{"formula": "C16H22Ce2O14P4", "sg": "P-1", "xc": "r2SCAN+rVV10", "magnetic moment [μB per atom]": 0.02}
{"formula": "Sc5Co2Sb", "sg": "I4/mcm", "xc": "r2SCAN", "magnetic moment [μB per atom]": 0.02}